First-principles data

We ran r²SCAN on Cu22BeAl4 [F-43m] (along: 1 0 0) and found that its σ_ideal for tension along a cube edge is 21.1 GPa and its critical tensile strain εc at peak stress is 22 %. When HfO11Sc2Si3 [Pn-3] (along: 1 0 0) is calculated with r²SCAN, the σ_ideal for tension along a cube edge is 23.5 GPa and the critical tensile strain εc at peak stress is 20 %. When Mo6OsSi [Pm-3] (along: 1 0 0) is calculated with r²SCAN, the σ_ideal for tension along a cube edge is 38.1 GPa and the critical tensile strain εc at peak stress is 28 %.